Calculations on ZrS2 in Pbca with evGW@r2SCAN yield a computed band gap of 1.95 eV. In the lab, ZrS2 (phase not stated) shows a band gap of 1.68 eV (indirect). With DFT (PBEsol), we obtain for RaS2 in C2/c (-1.6% biaxial strain in the (001) plane) an energy relative to the unstrained cell of 2.338 meV/atom and a mean in-plane stress, positive in tension of -0.788 GPa. Calculations on cubic NbCo₂Pt intermetallic in Fm-3m with HSE06 hybrid DFT (remark: doubtful: the cell is unstable against strain in DFT) yield a shear modulus (Hill average) of 83.99 GPa, a Young's modulus (Hill average) of 222.2 GPa, an elastic constant C11 of 249.1 GPa, an elastic constant C12 of 189.5 GPa, an elastic constant C44 of 162.6 GPa and a Poisson's ratio (Hill average) of 0.323. Calculations on rhombohedral LuZnPO in R-3m with r2SCAN meta-GGA (remark: without LO-TO splitting) yield a highest zone-center phonon of 491 cm⁻¹. With SevenNet-0 (machine-learned potential), we obtain for rhombohedral AlBAsSb in R3m (external pressure of 8 GPa) a volume of 18.0 Å³ per atom. With r2SCAN meta-GGA, we obtain for trigonal Ta₅Mo intermetallic in P-3m1 a density of states within about 0.2 eV of the Fermi level of 1.087 states/eV per atom. Calculations on trigonal Co₅Pd intermetallic in P-3m1 (external pressure of 5 GPa) with MEAM (force field) yield a volume of 11.6 Å³ per atom. Calculations on monoclinic Hg₂Zn₃S₃Te₂ in Cm with PET-OMat-S (machine-learned potential) yield an elastic Debye temperature of 208.4 K. Calculations on SrAlGaS4 in I222 with DFT (PBEsol) yield an electron effective mass of 0.43 electron masses. With r2SCAN+D3(BJ), we obtain for In2GaAlAs3P in Cm a formation energy of -0.44 eV per atom. With PET-MAD-S 1.6 (machine-learned potential), we obtain for monoclinic Ta₂W₂Nb intermetallic in C2/m a formation energy of -0.05 eV per atom. Calculations on tetragonal vanadium telluride V₃Te₂ in I4/mmm with HSEsol yield a density of states within about 0.2 eV of the Fermi level of 0.616 states/eV per atom. With r2SCAN meta-GGA, we obtain for trigonal Ta₂TiCo₉ intermetallic in P-3m1 ((0001) biaxial strain, ε = -1.5%) a volume of 11.2 Å³ per atom. With PET-OMAD-S (machine-learned potential), we obtain for orthorhombic magnesium mercury sulfide MgHg₂S₃ in Cmc2₁ (remark: without LO-TO splitting) a highest zone-center phonon of 341 cm⁻¹. Calculations on hexagonal calcium rhodium phosphide CaRhP in P6₃/mmc with rev-vdW-DF2 yield a density of states within about 0.2 eV of the Fermi level of 0.684 states/eV per atom. With HSE06 hybrid DFT, we obtain for tetragonal WZnAl₂ intermetallic in I-4m2 (external pressure of 15 GPa) (remark: without LO-TO splitting) a highest zone-center phonon of 409 cm⁻¹. Calculations on tetragonal barium nickel rhodium germanide BaNiRhGe₂ in I-4m2 with TPSS yield a computed band gap of 0.00 eV. Calculations on hexagonal zinc monoselenide in P6₂22 with r2SCAN+D3(BJ) yield a highest zone-centre vibration of the computed cell of 236.7 cm⁻¹. Calculations on Hf2ZrSeS5 in Cm with mBEEF yield an electron effective mass of 0.62 electron masses. With DFT-LDA, we obtain for tetragonal silver cadmium lead telluride Ag₂CdPbTe₄ in I-42m (remark: doubtful: it includes the strain energy of another functional's geometry) a formation energy of -0.06 eV per atom. With r2SCAN+SOC, we obtain for Cs2GeP2 in Ibam (-1.2% biaxial strain in the (100) plane) a volume of 34.1 Å³ per atom. Calculations on orthorhombic Al₃BP₃As in Pmm2 (+1.5% (001) biaxial strain, out-of-plane dimension fixed) with r2SCAN meta-GGA yield a computed smallest direct gap of 1.140 eV. Calculations on HfZr5N2 in C2 with PET-OMat-S (machine-learned potential) yield a volume of 18.1 Å³ per atom. Calculations on orthorhombic cobalt digermanide in Cmce ((100) biaxial strain, ε = +3%) with r2SCAN meta-GGA yield a volume of 14.7 Å³ per atom. With BEEF-vdW, we obtain for Ca2Ag in I4/mmm a formation energy of -0.22 eV per atom. With r2SCAN meta-GGA, we obtain for Ru2TiCN2 in I4/mmm (on the lattice of Hf2TiCN2) a mean distance to the nearest neighbour of 2.154 Å and a mean distance from the Ru site to its 6 nearest neighbours of 2.241 Å. Calculations on cubic Fe₂NiPb intermetallic in F-43m with r2SCAN+rVV10 yield a computed band gap of 0.00 eV. Calculations on trigonal strontium bismuth sulfide SrBi₂S₆ in P-31m (+2% axial strain along [1-100] at fixed cross-section) with r2SCAN meta-GGA (remark: doubtful: the gap is so narrow that the bands may be crossed or inverted) yield a computed band gap of 0.12 eV. With DFT (PBEsol), we obtain for ZnSiN2 in R-3m (remark: without LO-TO splitting) a highest zone-center phonon of 723 cm⁻¹. Calculations on monoclinic Mg₂CoZn₂Ag intermetallic in C2/m with PET-OMat-S (machine-learned potential) yield a formation energy of -0.10 eV per atom. With r2SCAN meta-GGA, we obtain for monoclinic sodium lithium thallium bromide Na₂LiTl₂Br₅ in C2/m a mean electronic relative permittivity of 3.546 and a long-wavelength refractive index (mean over directions) of 1.883. Calculations on NbCr3C4 in Pm-3m with PBEsol+DMFT yield a largest lasting moment of a d shell in the paramagnet of 1.151 μB, a largest instantaneous moment of a d shell of 2.201 μB and a mass enhancement of the quasiparticles of 2.431.